- Li2HPO3·H2O (P2_1/c, monoclinic), O vacancy (V_O), crystallographic site 4e, x/a = 0.11, y/b = 0.51, z/c = 0.9: r2SCAN+rVV10 with HSE06 band edges (remark: further charges may be stable) transition level above valence band (+2/0) 2.65 eV, transition level below conduction band (+2/0) 5.27 eV, transition level above valence band (0/-2) 5.76 eV, transition level below conduction band (0/-2) 2.16 eV